Computed values

At the GGA-PBEsol level, ordered CaHf0.5Zr0.5GeO5 (#2) (remark: doubtful: two programs disagree under PBEsol) shows an orientationally averaged effective hole mass (harmonic average) of 0.909 m_0.

According to r2SCAN+D3(BJ), ordered ZnPSe2.5S0.5 (#1) (remark: doubtful) has an orientationally averaged effective hole mass (harmonic average) of 0.635 m_0.